Calculated properties

Within PBEsol ΔSCF on r²SCAN+rVV10 geometries, a surface W atom (bonded to H and 10 W, and to C and Al of the adsorbate; 0.2 Å above the adsorbate-free surface's top heavy atom) beside the adsorbed product of the step AlMe3 → AlMe2* + Me* on adsorbate-free W (110) facet (adsorption density 0.88 nm⁻²) (remark: its lab check passed, but had no case like this; the product may have lower forms) is found to have a W 4f7/2 BE (vs. E_F, one-point calibration to experiment) of 31.45 eV and a W 4f7/2 core-level shift with respect to the substrate line of 0.06 eV.